Experiment gives bulk RuO2 (rutile, P42/mnm) a band gap of 0 eV (metallic, no gap). PBEsol+DMFT predicts that the (100) surface of RuO2 (C2/m) (6.9 Å film) has a calculated band gap Eg of 0.00 eV.
DFT-r2SCAN gives substitutional In on the Bi site (In(Bi)) in monoclinic intermetallic Sr4GaBi (C2/c, No. 15) (1 in 4) a ΔE_sub of 1.39 eV.
DFT (LDA) gives rhombohedral intermetallic BaCaCuAl (R3m, No. 160) a DOS within ~0.4 eV of EF of 0.860 states/eV per atom.
DFT-r2SCAN gives a (11-20)-oriented surface of hexagonal CaYS2 (calcium yttrium sulfide) (P63/mmc, No. 194) (3.9 Å film) a surface energy σ of 0.94 J/m^2.
DFT-PBEsol predicts that hexagonal intermetallic VIrGa(10-10) (P-62m, No. 189) (12.4 Å film) has a surface energy σ of 2.61 J/m^2.
MACE-MPA-0 (machine-learned potential) gives orthorhombic intermetallic Co6Pd2FeNi (Amm2, No. 38) a Voigt–Reuss–Hill shear modulus of 58.07 GPa, a Young's modulus E in the Hill approximation of 156.7 GPa, a Γ-point frequency of the computational cell's topmost phonon branch of 242.7 1/cm, a mixing energy relative to Co3PdNi and Co3PdFe in the Cmcm structure of 4.471 meV atom⁻¹, a Poisson's ratio from the Hill-averaged bulk and shear moduli of 0.350 and a vL (polycrystal) of 5.197 km/s.
DFT-HSE06 predicts that substitutional Lu on the Ba site (Lu(Ba)) in 2H-BaNiO3 (1 in 6) has a calculated largest eigenvalue gap in the neighborhood of the Fermi level of 2.760 eV, a calculated ε(lowest unoccupied) − ε(highest occupied) of 2.760 eV, a net magnetic moment of the simulation cell (spin only) of 1 μ_B and a maximum local spin moment of 0.873 μ_B.
r²SCAN+SOC predicts that a neutral interstitial C atom (C(i)) in hexagonal HfTa2Nb3N6 (hafnium tantalum niobium nitride) (P-6m2, No. 187) (48-atom cell, from the pure elements) (remark: doubtful: it includes the strain energy of another functional's geometry) has a ΔEf of 5.10 eV.
r²SCAN+SOC predicts that tetragonal intermetallic Rh8Sn (I4/mmm, No. 139) has a calculated band gap Eg of 0.00 eV.
DFT-r2SCAN gives a neutral O vacancy (V(O)) (site 6 of 6) in triclinic LiFeO3 (lithium iron oxide) (P1, No. 1) (30-atom cell, from the pure elements) (remark: not the ground state) a ΔEf of 1.60 eV.
HISS predicts that a thin film exposing the (001) face of RhSb (rhodium antimonide) (about 10 Å thick, with As for the outermost Sb) has an E_vac − EF of 5.14 eV.
DFT (LDA) predicts that a neutral Ga-on-Si antisite (4-fold site) in Ba2GaAl4Si3 (P-4m2) (40-atom cell, from the pure elements) (remark: doubtful: it includes the strain energy of another functional's geometry) has a ΔEf of -0.36 eV.
DFT-HSE06 predicts that a (001)-oriented surface of monoclinic TlZnCl3 (thallium zinc chloride) (C2/m, No. 12) (19.4 Å film) has an average nearest-neighbor distance ⟨dNN⟩ of 2.442 Å and a smallest interatomic separation of 2.216 Å.
WC predicts that Zr3Nb2N5 (C2/m) (remark: doubtful: it includes the strain energy of another functional's geometry) has an E_f of -1.85 eV/atom.
DFT-PBEsol predicts that triclinic CuO14S2Sc2Te2 (P-1, No. 2) has a maximum local spin moment of 0.597 μ_B.
r²SCAN+D3(BJ)-ATM gives a neutral Na-on-Bi antisite in Na2AcBiSe4 (P2/m) (32-atom cell) a maximum local spin moment of 0.000 μ_B.
DFT-r2SCAN gives Sn substituting for Bi in Cs2InBiI6 (R-3) (1 in 4) a cell length a of 8.871 Å, a c of 21.44 Å, a mean distance between the dopant and its 6 nearest neighbours of 3.075 Å and a change in cell volume per atom of -2.276 %.
r²SCAN+rVV10 gives a neutral Sn interstitial (Sn(i)) in monoclinic Hf4SnSe10 (hafnium tin selenide) (C2/m, No. 12) (30-atom cell, from the pure elements) a ΔEf of 0.43 eV.
r²SCAN+SOC gives tetragonal CGeSi (I41md, No. 109) a DOS within ~0.4 eV of EF of 0.115 states/eV per atom.
DFT-r2SCAN gives Au substituting for Pd (site 3 of 4) in Ti2Pd9Ge (P4/mmm) (1 in 36) a cell length a of 3.900 Å, a c of 11.69 Å, a mean distance between the dopant and its 12 nearest neighbours of 2.773 Å and a change in cell volume per atom of 0.368 %.
revTPSS gives trigonal AsBa3O2PSe6 (P3m1, No. 156) (remark: doubtful) a hole effective mass (harmonic mean over directions) of 0.660 m_0.
DFT-PBEsol gives triclinic intermetallic Ni3Fe2Pt (P1, No. 1) a volume per atom of 11.6 A^3/atom.
DFT-PBEsol predicts that a thin film exposing the (11-20) face of YPd2Sb (yttrium palladium antimonide) (about 11 Å thick (on the ordered crystal's own axes)) has a DOS within ~0.2 eV of EF of 0.595 states/eV per atom.
DFT-PBEsol gives tetragonal Ta2WSi2 (tantalum tungsten silicide) (P4/mbm, No. 127) a lowest zone-centre optic mode frequency (negative when imaginary) of 95.01 1/cm.